intermetallic Ni₂AuGa₂ [P4/mbm, No. 127]; r²SCAN; zz component of the Au electric-field-gradient tensor in its principal axis system: 4.68 ×10²¹ V/m²; EFG asymmetry parameter η at the Au site: 0.00
intermetallic Ca₄AuGa [C2/c, No. 15]; r²SCAN; zz component of the Au electric-field-gradient tensor in its principal axis system: 18.2 ×10²¹ V/m²; EFG asymmetry parameter η at the Au site: 0.17; magnitude of CQ(Au): 240 MHz; highest ν_NQR(Au): 121 MHz
BaCu₅AuP₂ (barium copper gold phosphide) [P4/mmm, No. 123]; r²SCAN; zz component of the Au electric-field-gradient tensor in its principal axis system: 4.78 ×10²¹ V/m²; EFG asymmetry parameter η at the Au site: 0.00
CaIrZnGe2 [I-4m2]; r²SCAN; zz component of the Ir electric-field-gradient tensor in its principal axis system: -7.49 ×10²¹ V/m²; EFG asymmetry parameter η at the Ir site: 0.00
Y4Ag2AuAl [R-3m]; r²SCAN; zz component of the Au electric-field-gradient tensor in its principal axis system: 4.73 ×10²¹ V/m²; EFG asymmetry parameter η at the Au site: 0.00; magnitude of CQ(Au): 62.6 MHz; highest ν_NQR(Au): 31.3 MHz
La₅Au₂Si₂ (lanthanum gold silicide) [Cmce, No. 64]; r²SCAN; zz component of the Au electric-field-gradient tensor in its principal axis system: 5.60 ×10²¹ V/m²; EFG asymmetry parameter η at the Au site: 0.35; magnitude of CQ(Au): 74.1 MHz; highest ν_NQR(Au): 37.8 MHz
intermetallic ZrTi₂Au [P4₂/mmc, No. 131]; r²SCAN; zz component of the Au electric-field-gradient tensor in its principal axis system: -3.09 ×10²¹ V/m²; EFG asymmetry parameter η at the Au site: 0.39; magnitude of CQ(Au): 40.9 MHz; highest ν_NQR(Au): 20.9 MHz
intermetallic La₂RhAu [R3̄m, No. 166]; r²SCAN; zz component of the Au electric-field-gradient tensor in its principal axis system: 0.89 ×10²¹ V/m²; EFG asymmetry parameter η at the Au site: 0.00; magnitude of CQ(Au): 11.7 MHz; highest ν_NQR(Au): 5.86 MHz
CsNaHgF₆ (cesium sodium mercury fluoride) [P312, No. 149]; r²SCAN; zz component of the Hg electric-field-gradient tensor in its principal axis system: 1.69 ×10²¹ V/m²; EFG asymmetry parameter η at the Hg site: 0.00; magnitude of CQ(Hg): 15.8 MHz; highest ν_NQR(Hg): 7.90 MHz
intermetallic La₂IrPt₃Ga₄ [P4̄m2, No. 115]; r²SCAN; zz component of the Ir electric-field-gradient tensor in its principal axis system: 6.29 ×10²¹ V/m²; EFG asymmetry parameter η at the Ir site: 0.00
Ba2AuGe [P21/m]; r²SCAN; zz component of the Au electric-field-gradient tensor in its principal axis system: 41.3 ×10²¹ V/m²; EFG asymmetry parameter η at the Au site: 0.83; magnitude of CQ(Au): 547 MHz; highest ν_NQR(Au): 303 MHz
PtCu2Zn [I-4m2]; r²SCAN; zz component of the Pt electric-field-gradient tensor in its principal axis system: 5.21 ×10²¹ V/m²; EFG asymmetry parameter η at the Pt site: 0.00
Y3IrGa3 [C2/m]; r²SCAN; zz component of the Ir electric-field-gradient tensor in its principal axis system: -20.7 ×10²¹ V/m²; EFG asymmetry parameter η at the Ir site: 0.57; magnitude of CQ(Ir): 408 MHz; highest ν_NQR(Ir): 215 MHz
AgAuSe (silver gold selenide) [P2₁, No. 4]; r2SCAN+rVV10; zz component of the Au electric-field-gradient tensor in its principal axis system: -28.4 ×10²¹ V/m²; EFG asymmetry parameter η at the Au site: 0.58; magnitude of CQ(Au): 376 MHz; highest ν_NQR(Au): 198 MHz
Ni₃Pt₄Sb (nickel platinum antimonide) [I4/mmm, No. 139]; r²SCAN; zz component of the Pt electric-field-gradient tensor in its principal axis system: -11.5 ×10²¹ V/m²; EFG asymmetry parameter η at the Pt site: 0.62
intermetallic NiPd₃Au₄ [I4/mmm, No. 139]; r²SCAN; zz component of the Ni electric-field-gradient tensor in its principal axis system: -15.9 ×10²¹ V/m²; EFG asymmetry parameter η at the Ni site: 0.04; magnitude of CQ(Ni): 62.4 MHz; highest ν_NQR(Ni): 31.2 MHz; zz component of the Au electric-field-gradient tensor in its principal axis system: -4.34 ×10²¹ V/m²; EFG asymmetry parameter η at the Au site: 0.66
Ca₄GeSb [C2/c, No. 15]; r²SCAN; zz component of the Ge electric-field-gradient tensor in its principal axis system: 13.1 ×10²¹ V/m²; EFG asymmetry parameter η at the Ge site: 0.26; magnitude of CQ(Ge): 62.0 MHz; highest ν_NQR(Ge): 10.3 MHz; zz component of the Sb electric-field-gradient tensor in its principal axis system: 7.06 ×10²¹ V/m²; EFG asymmetry parameter η at the Sb site: 0.71
intermetallic Ni₃IrCu₂ [Fddd, No. 70]; r²SCAN; zz component of the Ir electric-field-gradient tensor in its principal axis system: 1.95 ×10²¹ V/m²; EFG asymmetry parameter η at the Ir site: 0.97; magnitude of CQ(Ir): 38.4 MHz; highest ν_NQR(Ir): 22.0 MHz; EFG asymmetry parameter η at the Cu site: 0.05
intermetallic Fe₃RhIr [Cmcm, No. 63]; r²SCAN; zz component of the Ir electric-field-gradient tensor in its principal axis system: 1.50 ×10²¹ V/m²; EFG asymmetry parameter η at the Ir site: 0.08; magnitude of CQ(Ir): 29.5 MHz; highest ν_NQR(Ir): 14.8 MHz
intermetallic Y₆IrIn₂ [Amm2, No. 38]; r²SCAN; zz component of the Ir electric-field-gradient tensor in its principal axis system: 33.7 ×10²¹ V/m²; EFG asymmetry parameter η at the Ir site: 0.24; magnitude of CQ(Ir): 665 MHz; highest ν_NQR(Ir): 335 MHz; EFG asymmetry parameter η at the In site: 0.11
intermetallic Ca₈IrBi₂ [C2/m, No. 12]; r²SCAN; zz component of the Ir electric-field-gradient tensor in its principal axis system: -4.36 ×10²¹ V/m²; EFG asymmetry parameter η at the Ir site: 0.29; magnitude of CQ(Ir): 86.0 MHz; highest ν_NQR(Ir): 43.6 MHz
intermetallic Y₂AuZn₃Al₄ [P4̄m2, No. 115]; r²SCAN; zz component of the Au electric-field-gradient tensor in its principal axis system: -12.9 ×10²¹ V/m²; EFG asymmetry parameter η at the Au site: 0.00; magnitude of CQ(Au): 171 MHz; highest ν_NQR(Au): 85.5 MHz
intermetallic NiIr₄ZnGa₂ [P4/mmm, No. 123]; r²SCAN; zz component of the Ir electric-field-gradient tensor in its principal axis system: 1.89 ×10²¹ V/m²; EFG asymmetry parameter η at the Ir site: 0.21
CaHgSiO4·H2O [Cc]; r²SCAN; zz component of the Hg electric-field-gradient tensor in its principal axis system: -52.0 ×10²¹ V/m²; EFG asymmetry parameter η at the Hg site: 0.25
La4Rh3Pt [Pmm2]; r²SCAN; zz component of the Pt electric-field-gradient tensor in its principal axis system: 21.3 ×10²¹ V/m²; EFG asymmetry parameter η at the Pt site: 0.74
intermetallic SrIr₄In₆ [I4̄2m, No. 121]; r²SCAN; zz component of the Ir electric-field-gradient tensor in its principal axis system: 19.7 ×10²¹ V/m²; EFG asymmetry parameter η at the Ir site: 0.14
SrNiN (strontium nickel nitride) [P4/mmm, No. 123]; r²SCAN; zz component of the Sr electric-field-gradient tensor in its principal axis system: 15.6 ×10²¹ V/m²; EFG asymmetry parameter η at the Sr site: 0.00; magnitude of CQ(Sr): 115 MHz; highest ν_NQR(Sr): 19.2 MHz; zz component of the Ni electric-field-gradient tensor in its principal axis system: -2.52 ×10²¹ V/m²; EFG asymmetry parameter η at the Ni site: 0.00
Ba₆InN (barium indium nitride) [C2/m, No. 12]; r2SCAN+rVV10; zz component of the In electric-field-gradient tensor in its principal axis system: -7.88 ×10²¹ V/m²; EFG asymmetry parameter η at the In site: 0.65; magnitude of CQ(In): 147 MHz; highest ν_NQR(In): 23.7 MHz; zz component of the N electric-field-gradient tensor in its principal axis system: -0.85 ×10²¹ V/m²; EFG asymmetry parameter η at the N site: 0.16
intermetallic Sc₃PdPt₂Ga₃ [P6̄2m, No. 189]; r²SCAN; zz component of the Pt electric-field-gradient tensor in its principal axis system: 44.8 ×10²¹ V/m²; EFG asymmetry parameter η at the Pt site: 0.00
intermetallic PdAu₂Zn₆ [C2/m, No. 12]; r²SCAN; zz component of the Au electric-field-gradient tensor in its principal axis system: -9.51 ×10²¹ V/m²; EFG asymmetry parameter η at the Au site: 0.33
BaAu4Si [Cmcm]; r²SCAN; zz component of the Ba electric-field-gradient tensor in its principal axis system: -0.55 ×10²¹ V/m²; EFG asymmetry parameter η at the Ba site: 0.31; magnitude of CQ(Ba): 3.13 MHz; highest ν_NQR(Ba): 1.59 MHz; EFG asymmetry parameter η at the Si site: 0.32
intermetallic CaPtAl₉ [P6₃/mmc, No. 194]; r²SCAN; zz component of the Pt electric-field-gradient tensor in its principal axis system: -6.72 ×10²¹ V/m²; EFG asymmetry parameter η at the Pt site: 0.00